Computed values

When Cu₂Al₂Se₃S [C2] is calculated with SevenNet-0 (machine-learned potential), the formation energy is -0.69 eV per atom.
When CdCu₂GeTeSe₃ [Cm] is calculated with r2SCAN-L, the formation energy is -0.33 eV per atom.
We ran optB86b-vdW on Mg₂Ag₂Ga₂Se₃S₃ [P1] and found that its formation energy is -0.78 eV per atom.
We ran HSE06+D3(BJ) on Sb₂Se₂ICl [C2/m] and found that its formation energy is -0.50 eV per atom.